DFT results

With GGA-PBEsol, we obtain for tetragonal MgZn2O3 (space group I-4m2, No. 119) a lowest q = 0 optical phonon frequency ν_opt (minus sign if imaginary) of 113.0 cm⁻¹, a mean phonon thermal conductivity κph at a temperature of 300 K of 31.28 W m⁻¹ K⁻¹, a lattice contribution to the thermal conductivity normal to the c axis at 300 K of 34.66 W m⁻¹ K⁻¹ and an isotropic average of the lattice thermal conductivity tensor at 300 K in the absence of isotopic disorder of 33.72 W m⁻¹ K⁻¹.

With r²SCAN, we obtain for tetragonal MgCuAl (space group I4mm, No. 107) a ρ0λ within the basal plane of 9.870 10⁻¹⁶ Ω m² and a ρλ product along [001] of 9.092 10⁻¹⁶ Ω m².

Calculations on BaAuSi2P3 (space group P21/m) with optB88-vdW yield an average volume per atom of 24 A^3/atom.

Calculations on cubic HfAuPtZn (space group F-43m, No. 216) with GGA-PBEsol yield a heat of formation of -0.6 eV/atom.

With rVV10, we obtain for W3TaGeSi7 (space group P4mm) an average volume per atom of 14 A^3/atom.

Calculations on hexagonal BaCuGe (space group P-6m2, No. 187) with GGA-PBEsol yield a heat of formation of -0.4 eV/atom.

Calculations on rhombohedral BaCaS2 (space group R-3m, No. 166) with WC (remark: without LO-TO splitting) yield a maximum zone-center phonon frequency (no LO-TO splitting) of 244 cm⁻¹.

Calculations on monoclinic Cd2Sn2PSb3 (space group C2, No. 5) with TM yield an average volume per atom of 32 A^3/atom.

Calculations on tetragonal TaZn (space group P4/mmm, No. 123) with r²SCAN yield a ρ(300 K) of 11 μΩ·cm.

With r²SCAN, we obtain for rhombohedral CdInPSe (space group R3m, No. 160) a me* of 0.08 mₑ.

With r2SCAN+SOC, we obtain for Sn2GeSi (space group P3m1) a calculated energy gap of 0.0 eV.

With r²SCAN, we obtain for tetragonal CaTiIr2 (space group P4/mmm, No. 123) a ρλ product along [001] of 9.663 10⁻¹⁶ Ω m².

Calculations on KRbTl2O2 (space group Cm) (-2.4% biaxial strain in the (010) plane) with r²SCAN yield a longest center-to-vertex distance in the Rb coordination polyhedron of 2.787 Å and a lattice strain perpendicular to the (010) planes of 1.355 %.

Calculations on tetragonal KLiB2O4 (space group I-4, No. 82) with r2SCAN+D3(BJ)-ATM (remark: doubtful: the cell and its end members may not have kept one structure) yield an E_mix (ref. KBO2 and LiBO2, both I-42d) of 172.6 meV/atom.

Calculations on tetragonal BaNiRhP2 (space group I-4m2, No. 119) with WC yield a near-Fermi-level density of states (DOS, window half-width ≈ 0.2 eV) of 0.839 states/eV per atom.

Calculations on tetragonal BePbZn2S4 (space group I-42m, No. 121) with GGA-PBEsol yield an elastic stiffness coefficient c44 of 19.72 GPa.